When hexagonal CoCu (#187) is calculated with DFT (PBEsol) (remark: doubtful: it includes the strain energy of another functional's geometry), the formation energy is 0.18 eV atom⁻¹.